According to DD-RSH-CAM, zinc in an interstitial position (Znᵢ) in zinc-blende boron phosphide [F-43m] (remark: this charge state isn't settled) has a distance from the Zn atom to its nearest neighbour, B (charge +2) of 2.07 Å, a distance from the Zn atom to its nearest neighbour, B (charge +1) of 2.06 Å and a distance from the Zn atom to its nearest neighbour, B (charge 0) of 2.06 Å.